Sc4AsBi3 (Cmmm), neutral Bi vacancy (site 2 of 2), 32-atom cell; HSE12s; density of electronic states g(E) within roughly 0.4 eV on either side of the Fermi level 0.197 states/eV per atom
ordered Hf0.75Zr0.25C (Pm-3m, no. 221); HSE06 hybrid DFT; density of electronic states g(E) within roughly 0.4 eV on either side of the Fermi level 0.100 states/eV per atom
F6PdZn2 (P-31m, no. 162); SG4 (remark: doubtful: a missing or small moment may come from starting with too little spin, or none); density of electronic states g(E) within roughly 0.4 eV on either side of the Fermi level 0.563 states/eV per atom
MnNb6Rh (Pm-3, no. 200), substitutional iridium on the rhodium site, on 1 of 4 sublattice sites; MS-B86bl; density of electronic states g(E) within roughly 0.4 eV on either side of the Fermi level 0.856 states/eV per atom
Al5Ba5P (P-6m2, no. 187), substitutional strontium on the barium site (9-fold site), on 1 of 15 sublattice sites; HISS; density of electronic states g(E) within roughly 0.4 eV on either side of the Fermi level 0.256 states/eV per atom
Ta2Re5 (C2/m); BEEF-vdW; density of electronic states g(E) within roughly 0.4 eV on either side of the Fermi level 0.726 states/eV per atom
Co3GaSc4 (P4/mmm, no. 123), substitutional zinc on the gallium site, on 1 of 4 sublattice sites; r2SCAN meta-GGA; density of electronic states g(E) within roughly 0.4 eV on either side of the Fermi level 0.462 states/eV per atom; degree of spin polarisation around EF 11.16 %; maximum local spin moment 1.284 μ_B
AsNiPt5 (Pmmm, no. 47); HSE06 hybrid DFT (remark: doubtful: the run may have ended in a false, metastable or unconverged electronic or spin state); density of electronic states g(E) within roughly 0.4 eV on either side of the Fermi level 0.371 states/eV per atom; maximum local spin moment 1.571 μ_B